Simulation summary

According to r²SCAN on HSE06 geometries, a Fe interstitial defect (Fe<sub>i</sub>) in GaN (charge +1, spin 3/2, about C3v symmetry, nucleus: Ga with 4 N at 1.86 to 2.09 Å and 1 Fe at 2.29 Å, 2.29 Å from the atom with the most spin, mean of 3 alike) has a ⁶⁹Ga nuclear quadrupole coupling eQV_zz/h of -49.6 MHz and a Voronoi spin population of the atom of -0.009 electrons.
According to DD-PBE0 on HSE06 geometries, a N atom occupying an O lattice site (N<sub>O</sub>) in beta-Ga<sub>2</sub>O<sub>3</sub> in C2/m, #12 (charge 0, spin 1/2, on the O site with 3 Ga at a mean 1.87 Å, about Cs symmetry, nucleus: Ga with 6 O at 1.94 to 2.09 Å, 3.47 Å from the atom with the most spin) has a ⁶⁹Ga nuclear quadrupole coupling eQV_zz/h of 10.4 MHz and a Voronoi spin population of the atom of -0.001 electrons.
According to PBEsol on HSE06 geometries, a missing Zn atom next to a missing Zn atom (v<sub>Zn</sub>–v<sub>Zn</sub>) in InGaZnO<sub>4</sub> in P2/m, #10 (Ga and Zn ordered in rows, charge -1, spin 1/2, about C1 symmetry, nucleus: Ga with 4 O at 1.83 to 1.88 Å, 3.96 Å from the atom with the most spin) has a ⁶⁹Ga nuclear quadrupole coupling eQV_zz/h of -22.4 MHz and a Voronoi spin population of the atom of -0.001 electrons.